First-principles data

Crystal; Symmetry; System; Method; Remark; Result
the reaction Co(acac)3(g) + Al(CH3)3(g) → CoAl(s) + 4 CH3CCH(g) + 6 CO(g) + 7 H2(g); -; acac: acetylacetonate; ωB97M-V with measured sublimation enthalpies and rev-vdW-DF2's formation energy of the solid; this method missed its lab check; 298 K reaction enthalpy 12.71 eV
free-standing (100) slab of nonpolar orthorhombic (Pbcn) ZrO2 with 6 cation layers; -; 5.0 × 5.6 × 5.2 Å cell setting, bare surfaces, lateral lattice parameters relaxed, areas from the unrelaxed slab; HSE06 on r2SCAN+rVV10 geometries; "not checked against measurements; the Pbcn crystal isn't quite a minimum; the film left that phase as it relaxed, and what it became depends on the search; the k-mesh can miss a band edge"; "ionization energy (IE) on the side with the higher vacuum energy 8.30 eV; ionization energy of the surface with the lower vacuum level 8.05 eV; electron affinity (EA) at the higher-vacuum-level face 3.41 eV; electron affinity (EA) on the lower-vacuum-level side 3.16 eV; theoretical band gap (counting any surface states) 4.88 eV"
missing oxygen atom in an amorphous InGaZnO4 network quenched at 3 K/ps; -; number of atoms: 168, sample index: 5; HSE06 + transition-state theory with r2SCAN prefactors; "a learned potential made the glass; not checked against measurements"; "common logarithm of the defect's diffusion coefficient in cm² s⁻¹, charge state +2, 100 °C -23.4; common logarithm of the defect's diffusion coefficient in cm² s⁻¹, charge state +2, 200 °C -18.6; common logarithm of the defect's diffusion coefficient in cm² s⁻¹, charge state +2, 300 °C -15.5; common logarithm of the defect's diffusion coefficient in cm² s⁻¹, charge state +2, 400 °C -13.4"
isolated Ru adatom on Cu(100) whose top layer contains In at a fraction of 1/4; -; -; r2SCAN+rVV10; "this method missed its lab check on metal adatoms; the adatom is metastable, as it's lower once it enters or rearranges the surface; the added element's arrangement is assumed"; Eb of the adatom relative to the free atom (negative = bound) -3.819 eV
a-SiO2 slab with 4.1 surface OH per nm²; -; "reaction [C2H3O2]* + Ru(cymene)(chd) → [C2H3O2]Ru(cymene)* + chd (Ru(cymene)(chd) = (1,3-cyclohexadiene)(p-cymene)ruthenium) at a full inhibitor layer of acetic acid (bound by AcOH + OH* → C2H3O2* + H2O; 3.4 per nm²), less one molecule per cell,, 1.45 nm² surface unit cell, gas-phase pressure of 10 Pa"; transition-state theory on HSE06-D3(BJ)//r2SCAN+rVV10; "not checked against measurements; from a constrained structure, not a true saddle; one patch of a glass that a learned potential made; the slab has a lower form; the true top may be higher; with estimated vibrations"; log10 of the first-order rate constant for reaction of the adsorbed species, in s⁻¹, at 250 °C -19.8
monoclinic ZrO2, space group P21/c, doped with yttrium (6.25% of cation sites) and containing 1.56% compensating oxygen vacancies; -; stress-free, Zr30Y2O63 SQS supercell, one configuration; PBEsol; -; "εr^S (static, mean) 20.2; average high-frequency dielectric constant ε∞ 5.19; lowest principal static dielectric constant at constant strain 17.1; intermediate principal component of the static permittivity tensor (clamped) 20.8; highest principal component of the static clamped-strain permittivity 22.6"
diamond cubic Si; Fd-3m; interstitial Cl; DD-RSH-CAM + a hydrogenic model with r2SCAN's band mass; "a lower state may be missing; this method missed its lab check"; "(+/0) level relative to the valence band maximum 1.06 eV; donor ionization energy (+/0) 0.03 eV"
OH-terminated wurtzite ZnO(0001) with a bridging hydroxyl density of 5.6 nm⁻²; -; full inhibitor layer of butanethiol (bound by BuSH + OH* → C4H9S* + H2O), 1.44 nm² slab cell, inhibitor loading 5.5 molecules/nm²; rev-vdW-DF2//r2SCAN+rVV10; r2SCAN+rVV10 missed its lab check on layers' densities and losses; "reaction energy per molecule, averaged over the layer -0.84 eV; re-adsorption reaction energy of the least strongly bound molecule -0.84 eV"